{"compound": "intermetallic Sc4Pd2Ga", "space_group": "R-3m", "method": "DFT-r2SCAN", "absorption cross section per unit volume of a small sphere in water from 400 to 700 nm [μm²/μm³]": 22, "absorption cross section per unit volume of a small sphere in water from 700 to 1350 nm [μm²/μm³]": 7.0}
{"compound": "ScPtP (scandium platinum phosphide)", "space_group": "P-6m2", "method": "DFT-r2SCAN", "absorption cross section per unit volume of a small sphere in water from 400 to 700 nm [μm²/μm³]": 14, "absorption cross section per unit volume of a small sphere in water from 700 to 1350 nm [μm²/μm³]": 7.8}
{"compound": "intermetallic Ba2IrCu", "space_group": "Amm2", "method": "DFT-r2SCAN", "absorption cross section per unit volume of a small sphere in water from 400 to 700 nm [μm²/μm³]": 16, "absorption cross section per unit volume of a small sphere in water from 700 to 1350 nm [μm²/μm³]": 6.8}
{"compound": "Sc2Cu2Ag", "space_group": "P4/mbm", "method": "DFT-r2SCAN", "absorption cross section per unit volume of a small sphere in water from 400 to 700 nm [μm²/μm³]": 25, "absorption cross section per unit volume of a small sphere in water from 700 to 1350 nm [μm²/μm³]": 5.7}